At the DFT-PBE level, titania (space group Pnma, #62) (+2.25% [100]/[010] shear strain) shows a harmonic mean of the directional hole effective masses of 2.795 m₀, a strain energy per atom of 0.567 meV/atom and a shear stress of 0.476 GPa. Measurements on unstrained TiO2 (anatase, I41/amd) find a hole mass of 0.8 m_e (298 K).